Simulation summary

Crystal, Space group, Case, Theory, Remark, Result
Ti3Os5Ge2, I4/m, (100) surface, r²SCAN, may be polar, surface energy 2.89 J/m2
tetragonal W₂NbB, P4₂/n, -, r²SCAN, -, energy of formation -0.23 eV/atom
Ni11Ge3S2, I4/mmm, (001) surface, r2SCAN+rVV10, -, surface energy 0.25 J/m2
tetragonal WHfGa₂Sr₄O₁₂, P4/m, (210) surface plane, r²SCAN, -, surface energy 1.35 J/m2
triclinic W₇Se₂₂, P1, -, r2SCAN+rVV10, -, net moment 0.00 μB/atom
trigonal Ta₄Zr₃Ba₈O₂₄, P-3m1, -, r²SCAN, -, density 7.25 g/cm³; energy above competing phases -4 meV/atom; cohesive energy 6.85 eV/atom
kesterite SnBeCu₂Se₄, -, -, HSE, -, energy of formation -0.54 eV/atom
tetragonal ScNi₄Mg₁₂CuO₁₈, P4/nmm, -, r2SCAN+U, -, largest atomic moment 1.68 μB; magnetisation 0.00 T; lead of parallel spins over the best other order -40 meV per magnetic atom